First-principles data

| crystal | space group | case | method | remark | surface energy σ [J/m²] |
|---|---|---|---|---|---|
| NaAsS2 | P21/c | (100) surface | r²SCAN+rVV10 | - | 0.27 |
| tetragonal MnIn3(310) surface | P42/mnm | - | r2SCAN meta-GGA | - | 0.73 |
| monoclinic AgCdAlTe3(112) surface | Cm | - | r²SCAN+rVV10 | - | 0.41 |
| monoclinic Ti2VO5(100) surface | C2/c | - | r2SCAN meta-GGA | - | 1.32 |
| cubic Mn6ZnGaN2(111) surface | Fm-3m | - | r2SCAN meta-GGA | - | 1.54 |
| tetragonal ZnBe3Se4(110) surface | I-42m | - | r2SCAN meta-GGA | - | 0.52 |
| tetragonal ordered Mg0.25Cd0.25Zn0.5Se(102) surface | I-42m | - | r2SCAN meta-GGA | - | 0.43 |
| tetragonal Fe5Co4(301) surface | I4/mmm | - | r2SCAN meta-GGA | - | 2.64 |
| tetragonal ZnBeSi2N4(102) surface | I-4 | - | r2SCAN meta-GGA | - | 2.51 |
| Y3Os | Pnma | (101) surface | r2SCAN meta-GGA | - | 1.18 |
| CdInSbTe | R3m | (10-14) surface | r²SCAN+rVV10 | - | 0.57 |
| chalcopyrite MgSiAs2(110) surface | - | - | r²SCAN+rVV10 | - | 0.85 |
| rhombohedral KAsF6(14-50) surface | R-3 | - | r2SCAN meta-GGA | - | 0.14 |
| tetragonal MnFeAl(110) surface | P4/nmm | - | r2SCAN meta-GGA | - | 1.71 |
| hexagonal Mg15Si(10-11) surface | P-6m2 | - | r2SCAN meta-GGA | - | 0.68 |
| CoGa3 | P42/mnm | (111) surface, no spin | r2SCAN meta-GGA | - | 1.06 |
| SrCaAl4O8 | Imm2 | (100) surface | r2SCAN meta-GGA | - | 1.45 |
| orthorhombic MgGeN2(210) surface | Pna21 | - | r²SCAN+rVV10 | - | 2.19 |
| orthorhombic Pr3OsSi(010) surface | Fmmm | - | r2SCAN meta-GGA | - | 0.78 |
| triclinic ordered AgI1.5Br0.5(110) surface | P-1 | - | r²SCAN+rVV10 | - | 0.22 |
| orthorhombic CaAu(101) surface | Cmcm | - | r2SCAN meta-GGA | - | 0.70 |
| tetragonal CaCu2Zn9(100) surface | I41/amd | - | r2SCAN meta-GGA | - | 1.24 |
| tetragonal Cs3SiF7(110) surface | P4/mbm | - | r2SCAN meta-GGA | - | 0.23 |
| triclinic ordered Ge0.3125Si0.6875(11-1) surface | P1 | - | r2SCAN meta-GGA | may be polar | 1.60 |